DFT results

formula, symmetry, lab value, theory, remark, result
Sr₂PdC₃, "P3̄m1, no. 164", -, r²SCAN, -, calculated density 4.16 g/cc; formation energy ΔEcp relative to the most competing phases 14 meV atom⁻¹; energy of cohesion 5.35 eV/atom; electronic density of states at the Fermi level N(EF) 0.27 per eV per atom
LaMg2Cd, Fm-3m, -, GGA-PBE, -, total magnetic moment per atom 0.00 μB/atom
Pd₅TlSe, "P4/mmm, no. 123", -, r²SCAN, -, E_form -0.26 eV/atom
La₂SnS₄, "I4̄2d, no. 122", -, r²SCAN, -, electronic dielectric constant 9.15
Li₄BaZn₄, "P3̄m1, no. 164", -, GGA-PBEsol, -, atomic volume 18.6 Å^3/atom
Pb2MgTeO6, R3, -, HSE, -, computed electronic band gap 3.97 eV
chalcopyrite silver aluminium telluride, -, -, r²SCAN, -, E_form -0.44 eV/atom
BaSn₂S₅, "Pccn, no. 56", "BaSn2S5 (orthorhombic): density = 4.407 g/cm³ (single crystal, X-ray diffraction)", r²SCAN+rVV10, -, calculated density 4.39 g/cc; formation energy ΔEcp relative to the most competing phases 7 meV atom⁻¹; energy of cohesion 4.11 eV/atom
W₂MoSe₆, "P6̄2m, no. 189", -, HSE, -, computed smallest valence-to-conduction band separation at the same k-point 1.84 eV
KPtCd4As2, R-3m, -, r²SCAN, -, E_form -0.37 eV/atom
Ca3SiO, P63/mmc, -, HSE, -, total magnetic moment per atom 0.00 μB/atom
BaSrNb2O6, P4/mmm, -, r²SCAN, -, CIE 1976 colour parameter b* 56; smallest eigenvalue of the plasma frequency tensor 4.72 eV; reflectance contrast between polarisations at 633 nm 1 points; spectrally averaged (700–1350 nm) volume-normalised absorption of a small nanosphere in water 52.8 μm² per μm³
Zr₂NBr₂, "P3̄m1, no. 164", -, "r²SCAN, for the best-conducting or the mean polarisation", -, first plasmon energy Ep (best-conducting or mean polarisation) 20.18 eV
Pd₇Ga₃, "C2/m, no. 12", -, r²SCAN, -, atomic volume 14.6 Å^3/atom
beta-LiSn, -, -, r²SCAN, -, total magnetic moment per atom 0.00 μB/atom
BaPdH₃, "Pm3̄m, no. 221", -, r²SCAN, -, computed electronic band gap 0.00 eV
SrSnGeSe3S, Cc, -, "at 0 K, r²SCAN+rVV10", -, max. clamped EO coefficient rij 15.86 pm/V; clamped (n³r)_max 365.1 pm/V; highest ratio of constant-strain n³r to relative permittivity along the field 16.67 pm/V
RaSrPt2, P-6m2, -, r²SCAN, -, calculated density 9.75 g/cc; energy of cohesion 4.46 eV/atom; electronic density of states at the Fermi level N(EF) 0.144 per eV per atom
Ga2Si5N8, Pm, -, r²SCAN, -, total magnetic moment per atom 0.00 μB/atom
CsNbS₃, "P6₃mc, no. 186", -, r²SCAN+rVV10, -, atomic volume 27.6 Å^3/atom
Na₃Br, "P4/nmm, no. 129", -, r²SCAN+rVV10, -, E_form -0.83 eV/atom
Pb3Te2Br2, C2/m, -, r²SCAN+rVV10, -, calculated density 6.82 g/cc; formation energy ΔEcp relative to the most competing phases 49 meV atom⁻¹; energy of cohesion 3.13 eV/atom
SrHf2N3, P-3m1, -, "r²SCAN+rVV10, for the best-conducting or the mean polarisation", -, first plasmon energy Ep (best-conducting or mean polarisation) 1.93 eV
NaAuSb, "P6₃/mmc, no. 194", -, r²SCAN, the magnetic order is undecided, total magnetic moment per atom 0.16 μB/atom